Computed values

## ordered InSe0.5S0.5 (space group P-6m2), (0001)-plane biaxial strain: +2%
GW (G0W0@PBE) results
computed min. direct gap: 0.731 eV